At the PBE0-1/3 level, Cd4GeSiO8 in P2/m ((010) plane strained biaxially by +2.4%, remaining dimensions unchanged) shows a calculated band gap of 3.51 eV.
According to WC, Ga4AlBAs4Sb2 in Cm has a calculated band gap of 0.35 eV.
At the evGW@r2SCAN level, BaSi4O9 in P-6c2 shows a calculated band gap of 7.58 eV.
At the vdW-DF2 level, the aluminum boride AlB2 in P6/mmm shows a calculated band gap of 0.00 eV.
According to B1WC, C2H5O3Re in P21/c (at 1.5 GPa) has a calculated band gap of 4.96 eV.
According to DFT-r2SCAN, intermetallic SrCaMgIn7 in P-4m2 has a calculated band gap of 0.00 eV.
According to mTASK, ScGa2BN4 in R3m (in the ScAl2BN4 lattice) has a calculated band gap of 3.52 eV.
According to DFT-HSE06, MgMnCoPt in F-43m has a calculated band gap of 0.00 eV.
According to DFT-PBEsol, GaAl4As5 in I-4m2 (-1% uniaxial strain along [110]) has a calculated band gap of 1.23 eV.
According to GW (G0W0@HSE06), the cesium niobium oxide Cs3NbO8 in I-42m (in the Rb3NbO8 lattice) has a calculated band gap of 6.09 eV.
At the vdW-DF3-opt1 level, intermetallic Mg4ZrAg5 in P4/mmm (-0.5% equibiaxial strain in (110)) shows a calculated band gap of 0.00 eV.
According to DFT-HSE06, the barium magnesium oxide BaMgO2 in P4/mmm has a calculated band gap of 1.46 eV.
At the WC level, Hg2Zn6SeSTe6 in Cm shows a calculated band gap of 0.33 eV.
At the PBEsol+DMFT level, the hafnium titanium oxide Hf2TiO5 in Cmc21 (P = 4 GPa) shows a calculated band gap of 1.56 eV.
According to GW (G0W0@PBE), Bi2CuAgO4 in P-6m2 (on the lattice of Y2CuAgO4) has a calculated band gap of 0.81 eV.
At the DFT-r2SCAN level, NbWMo2Si2Ge6 in Imm2 shows a calculated band gap of 0.00 eV.
According to DFT-PBEsol, La4Ni4Ge2AsP in Imm2 ([010] axis strained uniaxially by +1.6%) has a calculated band gap of 0.00 eV.
At the SOGGA11-X level, Tl2SnH5F in I4mm shows a calculated band gap of 4.16 eV.
At the rev-vdW-DF2 level, WOBr4 in I4 (-0.75% biaxial strain in the (001) plane) shows a calculated band gap of 0.97 eV.
According to DFT-HSE06, Sr2Ca2Sb2S in I4/mmm has a calculated band gap of 1.39 eV.
At the SCAN level, Co2N in P42/mnm shows a calculated band gap of 0.00 eV.
At the SCC-DFTB+LJ (tight binding) level, C28H20N2O2S2 in P21/c (P = 1 GPa) shows a calculated band gap of 1.34 eV.
According to DFT-HSE06, BiFeO3 in P4mm (+1.2% uniaxial strain along [110]) has a calculated band gap of 2.92 eV.
At the DD-RSH-CAM level, C8H8BrNO2 in P21 (at 2 GPa) shows a calculated band gap of 4.79 eV.